Simulation summary

formula, case, functional, remark, binding energy offset of the gallium 2p3/2 photoemission peak from the substrate's own peak [eV], initial-state contribution to the Ga 2p3/2 core-level shift relative to the substrate peak [eV], final-state contribution to the Ga 2p3/2 core-level shift relative to the substrate peak [eV]
OH-terminated β-Ga2O3(010) with 5.8 terminal and 5.8 bridging hydroxyls per nm², "surface Ga atom (bonded to 5 O, and to O of the adsorbate; 1.7 Å below the adsorbate-free surface's top heavy atom) beside the adsorbed product of the step O-H* + AlMe2(OiPr) → O-AlMe(OiPr)* + CH4, adsorbate coverage of 0.73 per nm²", r2SCAN ΔSCF on r2SCAN+rVV10 geometries, "its lab check passed, but had no case like this; the product may have lower forms", 0.04, -0.13, 0.17